Computed values

Crystal  Space group  Case  Method  Voronoi spin population of the atom [electrons]  d-projected spin magnetization within the atom's PAW sphere [electrons]
beta-Si3N4  P63/m  Ti on Si's site next to interstitial H, charge 0, spin 1/2, about Cs symmetry, nucleus: Si with 4 N at 1.69 to 1.76 Å, 2.96 Å from the atom with the most spin, mean of 2 alike  HSE06  0.009  0.002